We ran DFT (r2SCAN) on the (110) surface of Ba2TbWO6 [Fm-3m] and found that its surface energy is 1.2 J/m2.

When the (001) surface plane of Al5ScTi2 [No. 123] is calculated with DFT (PBEsol), the surface energy is 1.5 J/m2.

We ran DFT (r2SCAN) on the (20-21) surface of HfN [P63/mmc] and found that its surface energy is 2.2 J/m2.

We ran DFT (r2SCAN) on the (100) surface of Sc5As2 [C2/c] and found that its surface energy is 1.2 J/m2.

We ran DFT (r2SCAN) on the (20-1) surface plane of Ga3Hf2Ni [No. 8] (non-spin-polarized) and found that its surface energy is 1.7 J/m2.

We ran DFT (r2SCAN) on the (001) surface plane of GeSiSn2 [No. 122] and found that its surface energy is 0.9 J/m2.

When the (20-21) surface plane of BiCaNa [No. 189] is calculated with DFT (r2SCAN), the surface energy is 0.6 J/m2.

We ran DFT (r2SCAN) on the (221) surface of Mg6Ir [Cmcm] and found that its surface energy is 0.9 J/m2.